RhO2 [P42/mnm]; DFT (PBE); N(E) within ~0.2 eV of EF: 0.654 states/eV per atom
cubic B₆Y [#221], (111) surface, 11.7 Å film; DFT (r2SCAN); N(E) within ~0.2 eV of EF: 0.112 states/eV per atom
monoclinic GeSiTi [#15], (001) surface, 6.5 Å film; DFT-LDA; N(E) within ~0.2 eV of EF: 0.981 states/eV per atom
trigonal I₂La₂P [#164], 2D slab, 3 layers; PBE+D3(BJ); N(E) within ~0.2 eV of EF: 0.366 states/eV per atom
B20 MnSi [P213], (001) surface, 11.2 Å film; DFT (r2SCAN); N(E) within ~0.2 eV of EF: 0.570 states/eV per atom; spin polarization ratio near the Fermi energy: 4.77 %; maximum spin magnetic moment on a single atom: 3.037 Bohr magnetons
cubic BeCuIrLi [#216], (110) surface, 7.8 Å film; DFT (PBE); N(E) within ~0.2 eV of EF: 0.282 states/eV per atom
Ni, (0001) slab, about 10 Å thick, with Cu for the outermost Ni; vdW-DF2; N(E) within ~0.2 eV of EF: 1.214 states/eV per atom; spin polarization ratio near the Fermi energy: -70.64 %; maximum spin magnetic moment on a single atom: 0.636 Bohr magnetons
PtNiTe2 [P-3m1], (10-10) surface, 3.6 Å film; DFT (PBE); N(E) within ~0.2 eV of EF: 0.490 states/eV per atom
rhombohedral ordered In₀.₅Ga₀.₅P [#166], (112̄0) surface, 7.6 Å film; PBE+D3(BJ); N(E) within ~0.2 eV of EF: 0.293 states/eV per atom
orthorhombic Co₄Rh [#71], (010) surface, 5.2 Å film; DFT (PBEsol); N(E) within ~0.2 eV of EF: 1.668 states/eV per atom; spin polarization ratio near the Fermi energy: -64.71 %; maximum spin magnetic moment on a single atom: 1.859 Bohr magnetons
WC-type NNb [#187], (112̄0) surface, 5.9 Å film; DFT (r2SCAN); N(E) within ~0.2 eV of EF: 0.610 states/eV per atom
rhombohedral AlZn [#166], (112̄0) surface, 8.6 Å film; DFT (PBE) (remark: doubtful: the k-mesh, or the interpolation on it, may be too coarse); N(E) within ~0.2 eV of EF: 0.340 states/eV per atom
trigonal CuPtSn₂ [#164], (101̄0) surface, 14.1 Å film; DFT-LDA (remark: doubtful: the k-mesh, or the interpolation on it, may be too coarse); N(E) within ~0.2 eV of EF: 0.398 states/eV per atom
monoclinic In₆Sn [#12]; DFT (r2SCAN); N(E) within ~0.2 eV of EF: 0.423 states/eV per atom
ordered W₀.₅Mo₀.₅, (100) slab, about 8 Å thick, with Nb for the outermost Mo; DFT (PBE); N(E) within ~0.2 eV of EF: 1.128 states/eV per atom
SnPbS2, (110) film, about 12 Å thick ({100} on the underlying cubic axes), with Hg for the outermost Pb; DFT (PBE); N(E) within ~0.2 eV of EF: 0.273 states/eV per atom
bcc In, (001) surface, 9.5 Å film; DFT (r2SCAN) (remark: doubtful); N(E) within ~0.2 eV of EF: 0.398 states/eV per atom
orthorhombic ordered NbAs₀.₅P₀.₅ [#44], (010) surface, 5.1 Å film; DFT (PBE); N(E) within ~0.2 eV of EF: 0.871 states/eV per atom
IrRh5, (100) film, about 13 Å thick ({111} on the underlying cubic axes), with Pt for the outermost Rh; DFT (PBE) (remark: doubtful); N(E) within ~0.2 eV of EF: 1.426 states/eV per atom
Ru2PSb [Pmn21], (100) surface, 9.4 Å film; DFT (PBE); N(E) within ~0.2 eV of EF: 0.762 states/eV per atom
tetragonal Al₃CuLa [#107]; DFT (PBEsol); N(E) within ~0.2 eV of EF: 0.282 states/eV per atom
trigonal CdNiO₂ [#156], (112̄0) surface, 6.5 Å film; DFT-LDA; N(E) within ~0.2 eV of EF: 0.489 states/eV per atom; maximum spin magnetic moment on a single atom: 1.344 Bohr magnetons
2H-S₂Ta [#194], 2D slab, 2 layers; DFT-LDA; N(E) within ~0.2 eV of EF: 0.745 states/eV per atom
C54 TiGe2 [Fddd], (100) surface, 3.7 Å film; rev-vdW-DF2; N(E) within ~0.2 eV of EF: 0.736 states/eV per atom